{"formula": "CsK2Au3Sb2", "sg": "R-3m", "case": "potassium self-interstitial", "xc": "a hydrogen-like model (on r2SCAN+rVV10's band mass)", "remark": "a hydrogen-like estimate", "defect's donor level, below the conduction-band bottom [eV]": 0.02, "defect's deepest level, from the nearer band edge [eV]": 0.02}